TlSbO4 [P2_1/c] / r²SCAN / hydrogenic acceptor level depth E_A − E_V: 167.65 meV / effective Bohr radius of a hydrogenic acceptor: 2.7 Å / hydrogenic donor ionization energy E_D: 15.52 meV / donor Bohr radius: 27.4 Å / total (electronic + ionic) dielectric constant ε_0 for screening of a point charge: 16.8
Bi2Ge2O7 [C2/m] / r²SCAN / hydrogenic acceptor level depth E_A − E_V: 93.8 meV / effective Bohr radius of a hydrogenic acceptor: 4.2 Å / hydrogenic donor ionization energy E_D: 29.5 meV / donor Bohr radius: 12.6 Å / total (electronic + ionic) dielectric constant ε_0 for screening of a point charge: 19.4
HgCd3Ge2Si2P8 [P-4] / r²SCAN / hydrogenic acceptor level depth E_A − E_V: 23.9 meV / effective Bohr radius of a hydrogenic acceptor: 21.4 Å / total (electronic + ionic) dielectric constant ε_0 for screening of a point charge: 13.7
MoSe2 [P-6m2] / r²SCAN+rVV10 / hydrogenic acceptor level depth E_A − E_V: 156.3 meV / effective Bohr radius of a hydrogenic acceptor: 4.4 Å / hydrogenic donor ionization energy E_D: 90.6 meV / donor Bohr radius: 7.7 Å / total (electronic + ionic) dielectric constant ε_0 for screening of a point charge: 10.4